Calculated properties

Compound	Symmetry	Case	Functional	Remark	Result
an adatom of F on free-standing monolayer 2H-WS2	-	-	dielectric-dependent range-separated hybrid r2SCAN	such values missed their lab check	(+/0) thermodynamic transition level above the valence band edge 0.87 eV; (+/0) thermodynamic transition level below the conduction band edge 2.06 eV; defect level ε(+1/0) with respect to the vacuum level -5.56 eV; (0/-) thermodynamic transition level above the valence band edge 1.55 eV; (0/-) thermodynamic transition level below the conduction band edge 1.38 eV; defect level ε(0/-1) with respect to the vacuum level -4.88 eV
platinum silicide	Pnma	O atoms randomly occupying interstitial sites, c = 3.0/100 per lattice site, no phonons, direction-averaged	r2SCAN + Kubo-Greenwood on PBEsol geometries	not checked against measurements; the perfect host distorts too; part may come from the host's own distortion; many defects may have changed form on relaxing	residual (zero-temperature) resistivity 112 μΩ-cm; ratio of residual resistivity ρ$_0$ to defect content 37 μΩ cm per % of sites
HfCl$_4$ on a chlorinated rutile TiO$_2$(110) slab with 2.6 terminal and 2.6 bridging Cl per square nanometre	-	adsorbed without dissociation, 0.87/nm²	HSE06-D3//r2SCAN+rVV10	not checked against measurements; depends on the slab's thickness	energy of adsorption, negative when adsorption is favorable -1.33 eV
4H-SiC	P63mc	interstitial Ir, net spin 1 μB at charge +2 and 0 μB at charge +1, in a metastable form at charge +1	HSE06	one charge is never the lowest (negative U); a lower electronic state was found; such barriers missed their lab check, and real ones can be far lower	hole capture barrier E$_b$ (classical, CCD, initial charge state q = +1) 0.51 eV; activation barrier for capture of a hole at charge +1, Marcus model 0.28 eV
a-In–Ga–Zn–O with cation ratio In:Ga:Zn = 2:3:1	-	O vacancy (charge +1; the missing O was bonded to 2 In and 2 Ga; nearest metals Ga at 1.9 Å, In at 2.0 Å, In at 2.6 Å, Ga at 2.7 Å and Zn at 3.0 Å)	HSE06 on r2SCAN geometries	not checked against measurements; a learned potential made the glass; this form is never the stable one in HSE06	standard deviation of the full EPR spectrum due to In, Ga and H hyperfine splittings 155.5 mT; rms width of the whole ESR spectrum from In, Ga and H hyperfine coupling with the dominant nucleus omitted 45.3 mT; spin delocalization (participation ratio, fraction of the ~170-atom cell) 0.045
yttrium-doped HfO$_2$ in the polar Pca2_1 phase, Y on 6.25% of cation sites with compensating V_O on 1.56% of O sites	-	(001) film, -2% epitaxial strain, one Hf$_{30}$Y$_2$O$_{63}$ SQS supercell	r2SCAN+rVV10	not checked against measurements	cell parameter a 5.140 Å; b lattice parameter 4.934 Å; cell parameter c 5.141 Å
amorphous InGaZnO4	-	O atom (bonded to 1 In, 1 Ga and 1 Zn; 3.80 Å from the defect) at interstitial H (charge +1; as a hydroxyl; nearest metals In at 2.6 Å, Ga at 2.7 Å, Zn at 2.7 Å, Zn at 2.8 Å and Ga at 3.0 Å)	r2SCAN	not checked against measurements; a learned potential made the glass; without the cell's charged background, about 0.2 eV higher per unit of positive charge; with the core hole its sign may differ	ΔE$_B$(O 1s, initial state) with respect to the pristine-film O average -0.47 eV; O 1s binding energy shift without final-state effects, relative to the same atom in the absence of the defect 0.26 eV
gaseous IrO3	-	name: iridium trioxide	CCSD(T)//ωB97X-D3(BJ)	not checked against measurements	anion vertical electron detachment energy (VEDE) 3.39 eV
H–Si(111) (one Si–H bond per top-layer atom)	-	F atom (in ClF, which has no bond to the surface; bonded to Cl) of reacted ClF3 (split into ClF (with no bond to the surface) and 2 × F (on Si)), at a coverage of 0.87/nm²	HSE06 ΔSCF on r2SCAN+rVV10 geometries	not checked against measurements; other products may be lower; less sure, as electrons probably drifted into a level that the hole pulls down; a charge-transfer final state, so the main line may lie higher	ΔBE(F 1s) relative to the site-averaged value for F bonded to Cl in gas-phase ClF$_3$ -3.27 eV
Co + Br system (two neutral atoms in free space)	-	pair energy minus the sum of the isolated-atom energies, lowest state found	scalar-relativistic Hartree-Fock	not checked against measurements	V(r = 0.6 Å) 851.4 eV; V(r = 0.7 Å) 496.4 eV; V(r = 0.8 Å) 295.4 eV; V(r = 0.9 Å) 176.4 eV; V(r = 1 Å) 109.0 eV; V(r = 1.1 Å) 69.40 eV
rutile SnO$_2$ (331)[1-10] symmetric tilt grain boundary	-	-	PBEsol	not checked against measurements; a lower structure may exist	specific grain boundary energy 1.672 J/m2
monoclinic HfO$_2$ (P21/c) alloyed with Sn at 25% of the metal sites	-	unstressed, disorder represented by a single Hf$_{24}$Sn$_8$O$_{64}$ quasirandom cell	LDA	not checked against measurements	min(a$_{pc}$, b$_{pc}$, c$_{pc}$) 5.064 Å; middle pseudocubic lattice parameter 5.110 Å; longest pseudocubic lattice parameter 5.260 Å
MeCHO adsorbed on TiN(111), with a full layer of O in the places of the next N	-	coverage 1.08 per nm², intact	r2SCAN+rVV10	an idealized termination; a bond of the surface opens	q$_{ads}$ (Bader, net) -0.08 e; change in work function on adsorption (ΔΦ) -2.02 eV
a-In–Ga–Zn–O with cation ratio In:Ga:Zn = 2:1:1	-	In atom (bonded to 5 O; to 6 O without the defect; 2.70 Å from the defect) at an O vacancy (charge +2; the missing O was bonded to 2 In and 1 Ga; nearest metals In at 2.3 Å, Ga at 2.4 Å, In at 2.4 Å, In at 2.7 Å and Ga at 3.5 Å)	HSE06 on r2SCAN geometries	such values missed their lab check, which had only other elements; a learned potential made the glass; includes a lasting rearrangement of the glass	C_Q (e²qQ/h) of ¹¹⁵In 205 MHz
MgZn2-type ZrOs$_2$	-	DFT-r2SCAN optimised crystal structure	PBEsol	-	areal ballistic conductance for transport normal to the (0001) plane 0.570 ×10¹⁵ S/m²; areal ballistic conductance for transport normal to the (10-10) plane 0.397 ×10¹⁵ S/m²; areal ballistic conductance for transport normal to the (11-20) plane 0.403 ×10¹⁵ S/m²; areal ballistic conductance for transport normal to the (10-11) plane 0.453 ×10¹⁵ S/m²
phosphorus at the coincidence interface joining the (111) face of copper to the tantalum-terminated (0001) face of trigonal Ta$_2$N	-	substituting for Cu 3.3 Å from the interface plane, one solute atom per 0.72 nm², matched at 13:9 surface cells, rotated by 13.9°, Ta$_2$N strained by -1.2% and -1.2%	r2SCAN	not checked against measurements; an idealized interface, with no sites tried inside the Ta2N	ΔE$_{seg}$ (bulk Cu substitutional reference, negative = exothermic segregation) -0.20 eV
antipolar orthorhombic (Pbca) Hf0.5Zr0.5O2 with Al on 6.25% of the cation sites, Ge on 3.12% of the cation sites and compensating vacancies on 1.56% of the O sites	-	stress-free, one quasi-random Zr15Hf14Al2GeO63 cell	PBEsol	not checked against measurements	energy relative to the polar orthorhombic Pca2_1 phase 12.3 meV per formula unit
Ir self-diffusion along the coherent interface of Ir(111) with Ru(0001)	-	1:1 lattice match, 0° rotation, strains of 0.5% and 0.5% in Ru	r2SCAN	this method missed its lab check; an idealized interface	E$_f$(V_Ir) 1.68 eV
an extra Pb atom in amorphous InGaZnO4	-	Fermi level at mid-gap	HSE06 on r2SCAN geometries	not checked against measurements; a learned potential made the glass	equilibrium charge state 2 e
asymmetric 54.0° grain boundary (-2 -11 8)/(-4 -1 2) (Σ63) in L12 Al3Sc	-	-	PBEsol	not checked against measurements	interfacial energy of the grain boundary 1.13 J/m2
bare MgO(100)	-	N atom (bonded to 2 H and C, and to Mg of the surface) of intact adsorbed aniline, coverage 0.71 per nm²	r2SCAN+rVV10	-	bonded N–H distance 1.01 Å; bonded N–C distance 1.40 Å; adsorbate–surface N–Mg bond length 2.34 Å; Δz above the uppermost heavy atom of the adsorbate-free surface 2.4 Å
amorphous SiO$_2$ surface bearing 4.1 OH groups per nm²	-	reaction O-H* + HfCpCl3 → O-Hf(C5H5)Cl2* + HCl (HfCpCl3 = trichloro(cyclopentadienyl)hafnium) at a full inhibitor layer of bis(dimethylamino)dimethylsilane (bound by SiMe2(NMe2)2 + H* → SiC4H12N* + C2H7N; 2.1 per nm²), supercell area 1.45 nm², p$_{gas}$ = 10 Pa	transition-state theory on ωB97M-V//r2SCAN+rVV10	not checked against measurements; one patch of a glass that a learned potential made; the slab has a lower form; with estimated vibrations	log10 of the net turnover frequency in s⁻¹ at 150 °C, neglecting competing reactions -4.1; log10 of the net turnover frequency in s⁻¹ at 250 °C, neglecting competing reactions -3.9; log10 of the net turnover frequency in s⁻¹ at 350 °C, neglecting competing reactions -3.7
HfSiO4	I41/amd	vacancy of Hf, charge +2, spin 1, about C2 symmetry, nucleus: Hf with 8 O at 2.04 to 2.39 Å, 2.34 Å from the atom with the most spin, mean of 2 alike	r2SCAN on HSE06 geometries	the state is in doubt; the isotropic part lacks core polarization	A$_{iso}$(¹⁷⁷Hf) -6.26 MHz; axial hyperfine constant b of hafnium-177 with A∥ = a + 2b -0.29 MHz
amorphous Ta$_2$O$_5$ surface bearing 4.7 OH groups per nm²	-	dichlorobis(cyclopentadienyl)hafnium adsorbed, in-plane cell area 1.27 nm²	transition-state theory on rev-vdW-DF2//r2SCAN+rVV10	not checked against measurements; one patch of a glass that a learned potential made; the slab has a lower form	activation energy of non-dissociative desorption at 250 °C (Arrhenius) 1.17 eV; base-10 logarithm of the rate constant for desorption of the intact molecule in s⁻¹ at 150 °C 4.4; base-10 logarithm of the rate constant for desorption of the intact molecule in s⁻¹ at 250 °C 7.0; base-10 logarithm of the rate constant for desorption of the intact molecule in s⁻¹ at 350 °C 8.8; base-10 logarithm of the rate constant for desorption of the intact molecule in s⁻¹ at 450 °C 10.1